Computed values

Calculations on 6H-silicon carbide (space group P6₃mc) (initialized in form 1 of P63mc) with r2SCAN (remark: doubtful: it includes the strain energy of another functional's geometry) yield an energy relative to the P3m1 phase of -0.20 meV per atom.
Calculations on wurtzite SiGe with WC yield an energy relative to the P3m1 phase of 7.72 meV per atom.
Calculations on SnGe (space group F4̄3m) with SevenNet-0 (machine-learned potential) yield an energy relative to the P3m1 phase of -17.60 meV per atom.
With PBEsol, we obtain for InAlN₂ (space group I4̄2d) an energy relative to the P3m1 phase of -86.99 meV per atom.
With PBEsol, we obtain for AgTlSe₂ (space group I4̄2d) an energy relative to the P3m1 phase of -44.55 meV per atom.
Calculations on Zn₂SSe (space group R3m) with PBEsol yield an energy relative to the P3m1 phase of -1.08 meV per atom.
Calculations on Y3ScO6 (space group R-3) with PBE yield an energy relative to the P3m1 phase of -100.6 meV per atom.
Calculations on CdHgSe₂ (space group R3m) with PBE yield an energy relative to the P3m1 phase of -3.37 meV per atom.
Calculations on Mg₃ZnO₄ (space group P4/mmm) with LDA yield an energy relative to the P3m1 phase of -93.97 meV per atom.
With PBE+D3(BJ), we obtain for zinc-blende ZnS (space group F-43m) (remark: doubtful: it includes the strain energy of another functional's geometry) an energy relative to the P3m1 phase of -1.09 meV per atom.
Calculations on CuAu-ordered InGaSb2 (space group P-4m2) with PBE yield an energy relative to the P3m1 phase of -14.64 meV per atom.
Calculations on CdZnSe₂ (space group P4̄m2) with AM05 yield an energy relative to the P3m1 phase of -11.98 meV per atom.
With PBE, we obtain for tantalum carbide (space group P6₃mc) (initialized in form 2 of P63mc) (remark: doubtful: it includes the strain energy of another functional's geometry) an energy relative to the P3m1 phase of -1.81 meV per atom.
Calculations on 6H-GeC (space group P63mc) (started as P63mc (form 1)) with optB88-vdW yield an energy relative to the P3m1 phase of -0.95 meV per atom.
With PBE, we obtain for Pb₂STe (space group P4/mmm) (remark: doubtful: it includes the strain energy of another functional's geometry) an energy relative to the P3m1 phase of 13.64 meV per atom.
Calculations on SiSn (space group Fm3̄m) with MS2 (remark: doubtful: it includes the strain energy of another functional's geometry) yield an energy relative to the P3m1 phase of 250.5 meV per atom.